Cs₃TlW₂S₈ (space group Pc); G0W0 with the Bethe-Salpeter equation (from r2SCAN); theoretical Eg^opt (G0W0+BSE): 2.72 eV; lowest direct exciton energy (G0W0+BSE): 2.73 eV; theoretical exciton binding energy Eb accounted for in the optical band gap: 0.81 eV